With r2SCAN, we obtain for an interstitial boron atom paired with a substitutional chlorine atom on the copper site in cubic copper in Fm-3m (cell with 108 lattice sites, defect–defect distance 3.97 Å, 1 bridging host atom, B 6-fold coordinated to Cu) (remark: not checked against measurements; the lone B has another site of nearly the same energy) an E_bind (> 0 attractive, < 0 repulsive) of 0.018 eV.

Calculations on a vacancy–H defect pair (V_Zn–H_i) in B4 zinc oxide (charge 0, spin 1/2, about C1 symmetry, nucleus: Zn with 4 O at 1.94 to 2.00 Å, 2.0 Å from the atom with the most spin, the lower in isotropic coupling's size of 2 such) with HSE06 yield a ⁶⁷Zn quadrupolar coupling constant C_Q of 17.2 MHz, an EFG asymmetry parameter η of 0.42, an atomic spin population (Voronoi partitioning) of 0.005 electrons, a s-orbital spin population in the atom's PAW sphere of -0.005 electrons, a site-projected net spin of p character (PAW sphere) of -0.007 electrons and a d-projected spin magnetization within the atom's PAW sphere of 0.016 electrons.

Calculations on the etch step (*Si)2(*SiH)SiCl + HCl(g) → (*Si)(*SiH)SiCl2 + *SiH (HCl breaking the Si-Si back bond) on Si(100)-(2×1), with one H on each dimer atom (1.18 nm² cell) with ωB97M-V//r2SCAN+rVV10 (remark: r2SCAN+rVV10 missed its lab check on barriers; other bonds change too) yield a ΔE‡ relative to the adsorbed state of 1.71 eV, a transition-state energy relative to the separated reactants of 1.52 eV, an E_b,rev of 1.73 eV and a largest cumulative energy rise between any state and a later one on the reaction pathway of 1.71 eV.

Calculations on gaseous Hf(SH)3 (name: tris(sulfanyl)hafnium) with ωB97M-V without VV10//ωB97X-D3(BJ) (remark: not checked against measurements) yield an electronic contribution to the mean static polarizability of 16.7 Å³.

Calculations on a surface O atom (bonded to Hf, and to Hf of the adsorbate; 0.1 Å above the adsorbate-free surface's top heavy atom) beside the adsorbed product of the step (O)2HfCl2* + H2O → (O)2HfCl(OH)* + HCl (earlier: HfCl4 binds at O-H and loses Cl as HCl, then the grafted group loses Cl as HCl to another O-H) on hydroxylated monoclinic HfO2(-111), with 2.3 terminal OH and 2.3 bridging OH per nm² (coverage 0.76 per nm²) with HSE06 ΔSCF on r2SCAN+rVV10 geometries (remark: its lab check passed, but had no case like this; the product may have lower forms) yield an O 1s BE (vs. E_vac of the adsorbate-free surface, one-point calibration to experiment) of 535.09 eV and a XPS chemical shift of O 1s from the substrate component of -0.11 eV.

With transition-state theory on optB88-vdW//r2SCAN+rVV10, we obtain for the reaction Ru(dmbd)(CO)3 → C9H9O3Ru* + H* (by C-H scission; Ru(dmbd)(CO)3 = tricarbonyl(2,3-dimethylbutadiene)ruthenium) on amorphous WO3 with 4.1 OH per nm² (a model of tungsten's native oxide) (1.46 nm² cell, gas at 10 Pa) (remark: r2SCAN+rVV10 missed its lab check on sticking probabilities; one patch of a glass that a learned potential made; with estimated vibrations) a log10 of the rate constant from the adsorbed state in s⁻¹ at 250 °C of -6.7.

With PBEsol on HSE06 geometries, we obtain for a N–H defect pair (N_O–H_i) in hafnon (hafnium silicate) (charge +1, spin 1/2, about C1 symmetry, nucleus: O with 1 Si at 1.64 Å and 2 Hf at 2.12 to 2.31 Å, 2.77 Å from the atom with the most spin) (remark: this charge is never the stable one; the sign means little, as η is near 1) a ¹⁷O quadrupole coupling constant of -2.61 MHz.

With r2SCAN, we obtain for an O atom (bonded to 1 In, 2 Ga and 1 Zn; 2.88 Å from the defect) at an O vacancy holding one H (charge +1; as H on metal; the missing O was bonded to 1 In, 1 Ga and 2 Zn; nearest metals Zn at 2.1 Å, Ga at 2.1 Å, In at 2.1 Å, Zn at 2.3 Å and Zn at 3.3 Å) in InGaZnO4 in the amorphous state (remark: such values missed their lab check; a learned potential made the glass) a ¹⁷O quadrupole coupling C_Q (eQV_zz/h) of 2.80 MHz and an EFG asymmetry parameter η of 0.04.

Calculations on one F atom replacing one O atom in amorphous In-Ga oxide (In:Ga atomic ratio 1:1) (O site originally coordinated by Ga (2.02 Å) and three In (2.09, 2.17, 2.33 Å), E_F at the CBM, referenced to ½F2 and ½O2) with r2SCAN (remark: a learned potential made the glass; not checked against measurements; one site in one model) yield a ΔE_f (charge +1) of -0.64 eV.

With harmonic transition-state theory on r2SCAN+rVV10//rev-vdW-DF2, we obtain for the reaction CH3C(CH)C(CH)CH3* → CH3C(C)C(CH)CH3* + H* on Ru(10-11) (remark: the same calculation in rev-vdW-DF2 missed its lab check on barriers) a log10 of the forward rate coefficient in s⁻¹ at 200 °C of 10.9, a log10 of the forward rate coefficient in s⁻¹ at 300 °C of 11.3, a log10 of the forward rate coefficient in s⁻¹ at 400 °C of 11.6 and a log10 of the reverse reaction rate per site in s⁻¹ at unit coverages and 300 °C of 4.3.

Calculations on vanadium on the Si site in α-quartz silica (charge -1, spin 1, about C2 symmetry, nucleus: Si with 4 O at 1.61 to 1.62 Å, 4.39 Å from the atom with the most spin, mean of 2 alike) with r2SCAN on HSE06 geometries (remark: the isotropic part lacks core polarization) yield a ²⁹Si isotropic hyperfine coupling constant of -0.24 MHz and an anisotropic ²⁹Si hyperfine constant b (A∥ = a + 2b) of -0.18 MHz.

With PBEsol + Boltzmann transport with a constant relaxation time, we obtain for Mg2Ni3P in R-3m (r2SCAN structure) (remark: the same calculation in r2SCAN missed its lab check on Hall coefficients for a constant mean free path; so anisotropic that a polycrystal's value can lie far from the mean) an ordinary R_H at 295 K (H ∥ a, low-field limit, negative if electron-like) of -1.77 ×10⁻¹⁰ m³/C, a low-field ordinary Hall coefficient R_H at 295 K for B ∥ c of -4.70 ×10⁻¹⁰ m³/C and a low-field ordinary Hall constant at 295 K, averaged over field directions (positive if hole-like) of -2.75 ×10⁻¹⁰ m³/C.